First-principles data

| Formula | Case | Method | Remark | Quadrupole interaction constant C_Q of the ⁷¹Ga nucleus [MHz] |
|---|---|---|---|---|
| InGaZnO4 quenched into the amorphous state at 3 K ps⁻¹ | Ga atom (bonded to 5 O; 3.72 Å from the defect) at interstitial H (charge -1; as H on metal; nearest metals Zn at 1.8 Å, In at 1.9 Å, Zn at 2.5 Å, In at 3.4 Å and Zn at 3.5 Å) | HSE06 on r2SCAN geometries | such values missed their lab check; a learned potential made the glass; usually not the lowest form at this charge; includes a lasting rearrangement of the glass | 25.8 |